First-principles data

crystal & system & method & remark & vertical transition level relative to the a-InGaZnO4 valence band maximum, q = +2 → +1 [eV] & reorganization energy in the final charge state, q = +2 → +1 [eV] & mass-weighted distortion ΔQ (+2/+1) [amu^½ Å] \\
\hline
interstitial O near the interface of amorphous SiO2 on amorphous InGaZnO4 (model 2) & 5.2 Å into the amorphous InGaZnO4 from interface 2, bonded to 1 O at charge +2, bonded to 1 Si + 2 Zn at charge -2 & HSE06 & one site in one model; the glass itself may hold the carrier; its depth differs with its charge; this method missed its lab check; includes rebonding & 2.85 & 2.21 & 7.0 \\